Calculated properties

Compound	Case	Method	Remark	Result
carbon at the Σ3 (112)[1$\bar{1}$0] symmetric tilt grain boundary in fcc iridium	areal solute density 1/0.72 nm⁻²	DFT (r2SCAN)	not checked against measurements	FS segregation energy with the solute in its most stable site on either fracture surface, interstitial site in bulk Ir as zero (negative = bound) -2.57 eV
B at the Ir(111)/TaN(0001) coincidence interface with Ta-terminated WC-type TaN	one solute per 1.02 nm² of interface, lattice-matched at 16:13 surface cells with a 13.9° twist, mismatch strain of 2.7% and 2.7% taken up by TaN	DFT (r2SCAN)	not checked against measurements; an idealized interface, with no sites tried inside the TaN; the host has moments that may be an artifact; the conductor would break within itself first	E$_{seg}$^FS, interstitial solute from bulk Ir to the TaN fracture surface (negative = bound) -1.30 eV